Simulation summary

crystal, space group, functional, average volume per atom [Å^3/atom]
PdMoZrHf, F-43m, r2SCAN, 18.1
MgWIr2, P4/mmm, r2SCAN, 15.0